{"formula": "LiAg2SbS4", "sg": "#82", "case": "neutral Ag-on-Sb antisite, 32-atom cell, μi = μi(pure element)", "xc": "AM05", "remark": "doubtful: it includes the strain energy of another functional's geometry", "defect formation energy [eV]": 2.86}
{"formula": "manganese aluminum", "sg": "#123", "case": "substitutional Bi on the Mn site, x_Bi = 12.5%", "xc": "EV93", "D(E) averaged from about 0.4 eV below to about 0.4 eV above EF [states/eV per atom]": 0.573, "spin polarization near the Fermi level [%]": -21.93, "total spin moment per cell [μB]": 16.93, "largest single-site spin moment (m_max) [μB]": 2.645}
{"formula": "MgPb2Se3 (10-10) surface", "sg": "#164", "case": "7.2 Å thick", "xc": "r²SCAN+SOC", "surface energy per unit area [J/m²]": 0.38}
{"formula": "LaCo2Ga5 (100) surface", "sg": "#71", "case": "4.0 Å thick", "xc": "r²SCAN+rVV10", "D(E) averaged from about 0.2 eV below to about 0.2 eV above EF [states/eV per atom]": 0.648}
{"formula": "Sc3Ag3Te4Se2", "sg": "#12", "xc": "DFT-r2SCAN", "average distance from Te to its 6 nearest neighbors [Å]": 2.976, "average distance from Se to its 6 nearest neighbors [Å]": 2.839}
{"formula": "HfRh6Ge3P", "sg": "#187", "case": "neutral H interstitial, 33-atom cell, μi = μi(pure element)", "xc": "DFT-HSE06", "remark": "doubtful: it includes the strain energy of another functional's geometry", "defect formation energy [eV]": 0.56}
{"formula": "ordered In0.2Al0.8P0.6Sb0.4", "sg": "#8", "case": "substitutional Ge on the Sb site (site 2 of 2), 1/6 substitution", "xc": "DFT-HSE06", "calculated largest energy gap near the Fermi level [eV]": 1.068, "calculated energy separation between the highest filled and lowest empty states [eV]": 0.000}
{"formula": "Mg3Si2", "sg": "#96", "xc": "DFT-PBEsol", "D(E) averaged from about 0.4 eV below to about 0.4 eV above EF [states/eV per atom]": 0.323}